DFT results

* TiCrSe2 [No. 164]: r²SCAN volume 19 Å3/atom
* WTiO4 [No. 10]: r2SCAN+U modulus of rigidity (G) 100 GPa, Young modulus 264 GPa
* Ag4Rb3F12(110) surface [No. 229]: r²SCAN surface energy per unit area 0.4 J/m2
* SrTeF6 [No. 33]: r²SCAN enthalpy of formation -3.0 eV per atom
* Ba2O3 [No. 12]: r²SCAN D_calc 5.78 g cm⁻³, signed distance to the hull of all other phases (positive above) 2 meV/atom, crystal binding energy relative to isolated atoms 4.87 eV per atom
* Ni3ZnO4 [No. 160]: r2SCAN+U volume 10 Å3/atom
* RhN3O6 [No. 173]: r²SCAN magnetic moment 0.0 μB/atom
* PtPd3Mn4(112) surface [No. 139]: r²SCAN E_vac − E_F 4.2 eV
* AuCuSe [No. 21]: r2SCAN+rVV10 D_calc 9.06 g cm⁻³, signed distance to the hull of all other phases (positive above) 70 meV/atom, crystal binding energy relative to isolated atoms 3.61 eV per atom, N(E_F) 0.02 per eV per atom
* 1T-VSe2: r2SCAN+rVV10 (remark: the magnetic order is undecided) site magnetic moment (max.) 1.23 μB, volume magnetization μ_0M 0.20 T, absolute DOS spin polarization at E_F 82 %, FM stabilisation energy against the most favourable competing order 3 meV per magnetic atom
* Pd13Ni2(2-10) surface [No. 2]: r²SCAN surface energy per unit area 1.5 J/m2
* Ba3Re2O9 [C2]: HSE06 relative mass loss Δm/m_0 for the first O2 release step 1.7 %
* Pd9Cu3Rb8S16 [No. 10]: r2SCAN+rVV10 (remark: the magnetic order is undecided) site magnetic moment (max.) 0.38 μB, volume magnetization μ_0M 0.01 T, FM stabilisation energy against the most favourable competing order -9 meV per magnetic atom
* Mn2NiCu2Al [C2/m]: r²SCAN volume 13 Å3/atom
* GeB2Se5 [No. 15]: r2SCAN+rVV10 enthalpy of formation -0.1 eV per atom
* Ti10Sc8N21 [No. 12]: r²SCAN volume 11 Å3/atom
* SnFe3Si [No. 129]: r²SCAN volume 15 Å3/atom
* SrMnO2(SO4) [P-1]: r2SCAN+U calculated energy gap 0.8 eV
* Sc2SiTe5 [No. 10]: r2SCAN+rVV10 D_calc 5.06 g cm⁻³, signed distance to the hull of all other phases (positive above) 48 meV/atom, crystal binding energy relative to isolated atoms 4.13 eV per atom
* CaPt3P2F2 [C2/m]: r²SCAN volume 16 Å3/atom
* TiNi2BaO6 [No. 12]: r2SCAN+U (remark: the magnetic order is undecided) site magnetic moment (max.) 1.44 μB, volume magnetization μ_0M 0.21 T, absolute DOS spin polarization at E_F 97 %, FM stabilisation energy against the most favourable competing order 0.0 meV per magnetic atom
* MgAlNbWN4 [Pbcm], (210) surface: r²SCAN E_vac − E_F 3.5 eV
* B2 TcTi(310) surface: r²SCAN E_vac − E_F 3.7 eV
* NiNaO2 [No. 15]: HSE06 calculated energy gap 1.5 eV
* TiHS [P-6m2]: anisotropic Eliashberg theory in r2SCAN anisotropic Eliashberg T_c (r2SCAN) 14.2 K
* MnZn15Ag16F48 [No. 139]: r²SCAN enthalpy of formation -2.0 eV per atom
* WTa2O7 [No. 14]: r2SCAN+rVV10 enthalpy of formation -2.8 eV per atom
* Sc2Ba2Se5 [No. 36]: r²SCAN magnetic moment 0.0 μB/atom
* Y3CaNa3Te7 [No. 160]: r2SCAN+rVV10 (remark: the crystal is unstable) reaction energy for loss of solid Te 2.72 eV per Te atom
* Ni2Zn2O5 [No. 2]: r2SCAN+U D_calc 6.06 g cm⁻³, N(E_F) 0.10 per eV per atom
* Pt3NbSi [No. 127]: r²SCAN enthalpy of formation -0.4 eV per atom
* AlCuTeS [No. 9]: r²SCAN volume 22 Å3/atom